* VV⁰ in 3C-SiC with side Ge at (+2, +2, −2)% strain: PBE (216 sites) zero-field splitting D 782.1 MHz, contact coupling a of ¹³C at C1 60.7 MHz, dipolar coupling b of ¹³C at C1 21.1 MHz
* ThBa2C6 in No. 15, compare: mixture: DFT-PBEsol volume in PBEsol 19.12 Å³ per atom, formation energy in PBEsol 0.013 eV per atom